{"compound": "amorphous SiO2 bearing 4.1 silicon-bound CH3 groups per square nanometer", "system": "C atom (in C2H4; bonded to 2 H and C, and to Si of the surface) of reacted C2H4 (turned into C3H7 (with CH3 from the slab, on Si)), coverage 0.69 per nm²", "method": "PBEsol ΔSCF on r²SCAN+rVV10 geometries", "remark": "its lab check passed, but had no case like this; one small patch, and a learned potential made the glass; other products may be lower", "core-level C 1s binding energy (from the vacuum level of the adsorbate-free surface, calibrated to one measured line) [eV]": 289.41}